DFT results

CuNiTeO6 (space group #102); r2SCAN+U; n(Cu 3d) per atom summed over filled states 8.9; Cu 3d-band center vs. EF (occupied states) -4.85 eV; n(Ni 3d) per atom summed over filled states 8.0; Ni 3d-band center vs. EF (occupied states) -3.52 eV; n(Te 5s) per atom summed over filled states 0.7; Te 5s-band center vs. EF (occupied states) -10.18 eV